First-principles data

bare W(110) slab, intact adsorbed NO, surface coverage 0.88 nm⁻²
functional: r2SCAN on r2SCAN+rVV10 geometries
remark: at best metastable, as a reacted form is lower
work function with the adsorbate present: 5.06 eV